{"formula": "4H-SiC", "sg": "P63mc", "case": "Cl on C's site next to Ga on Si's site, 4H polytype, charge +2, on the C site with 4 Si at 1.89 Å and the Si site with 4 C at 1.89 to 1.90 Å", "xc": "DFT-r2SCAN", "remark": "such values missed their lab check", "initial-state contribution to the C 1s XPS binding-energy shift from the pristine crystal, averaged over 3 atoms 2.4 Å from the defect centre [eV]": 0.47, "initial-state contribution to the Si 2p XPS binding-energy shift from the pristine crystal, averaged over 2 atoms 2.8 Å from the defect centre [eV]": 1.67, "Si 2p binding energy shift relative to defect-free bulk in the initial-state approximation (single atom 2.9 Å from the defect centre) [eV]": 1.73, "initial-state contribution to the C 1s XPS binding-energy shift from the pristine crystal, averaged over 5 atoms 3.3 Å from the defect centre [eV]": 1.02, "initial-state contribution to the Si 2p XPS binding-energy shift from the pristine crystal, averaged over 2 atoms 3.6 Å from the defect centre [eV]": 0.46, "initial-state contribution to the Si 2p XPS binding-energy shift from the pristine crystal, averaged over 2 atoms 3.8 Å from the defect centre [eV]": 0.48}